Computed values

compound  symmetry  case  functional  remark  result
Hf5O4N  R-3m  -  PBEsol  -  density of states N(E) averaged over approximately E<sub>F</sub> ± 0.2 eV 0.398 states/eV per atom
ordered MgS<sub>0.5</sub>Te<sub>0.5</sub>  P3m1  ε<sub>biax</sub> = +2% in the (11-20) plane  PBE  -  computed minimum vertical band gap 1.327 eV
ordered ScTa<sub>0.5</sub>Nb<sub>0.5</sub>O<sub>4</sub>  C2  -  MACE-MPA-0 (machine-learned potential)  without LO-TO splitting  ω<sub>max</sub>(Γ) 785 cm^-1
NbMoCo<sub>6</sub>  P-6m2  -  SevenNet-l3i5 (machine-learned potential)  -  isotropic shear modulus μ (Hill approximation) 55.78 GPa; E<sub>VRH</sub> 155.5 GPa; elastic constant C<sub>11</sub> 307.9 GPa; elastic constant C<sub>12</sub> 223.0 GPa; elastic constant C<sub>13</sub> 183.0 GPa; elastic constant C<sub>33</sub> 405.4 GPa
ordered MgSn<sub>0.5</sub>Si<sub>0.5</sub>N<sub>2</sub>  I-4  +1.6% uniaxial deformation along [001]  PET-OMAD-S+D3(BJ) (machine-learned potential)  -  atomic volume 12 A^3/atom
ordered Hf<sub>1.5</sub>Ti<sub>1.5</sub>C<sub>2</sub>  P3m1  P = 16 GPa  r²SCAN  -  lattice constant a 3.101 Å; cell parameter along the c axis 15.19 Å; crystal density 9.543 g/cm3; mean distance to the closest neighbouring atom 2.121 Å; minimum first-shell coordination distance d<sub>min</sub> of Hf 2.153 Å; distance from hafnium to the furthest atom in its first coordination sphere 2.276 Å
MgCdZn2O4  Imm2  -  MACE-MPA-0 (machine-learned potential)  doubtful: it relaxed to a cell whose proportions differ from the given one's by over 8%  bulk modulus 100 GPa
CaTi<sub>2</sub>GeO<sub>6</sub>  Fm-3m  -  PBEsol  doubtful  hole effective mass m<sub>h</sub>* harmonically averaged over directions 1.264 mₑ
WSe<sub>3</sub>  P-42<sub>1</sub>m  -  PBE  -  hole effective mass m<sub>h</sub>* harmonically averaged over directions 1.537 mₑ
ordered Cd<sub>0.5</sub>Zn<sub>0.5</sub>MoO<sub>4</sub>  P2  ε<sub>biax</sub> = +1.6% in the (100) plane  GLLB-SC  doubtful  hole effective mass m<sub>h</sub>* harmonically averaged over directions 1.698 mₑ
LiLu<sub>4</sub>AlSe<sub>8</sub>  F-43m  ε<sub>biax</sub> = -1.2% in the (110) plane  PBEsol  -  atomic volume 25 A^3/atom
KLaNBr  R3m  ε<sub>biax</sub> = +1.6% in the (11-20) plane  PBEsol  -  average in-plane stress (tensile positive) 1.204 GPa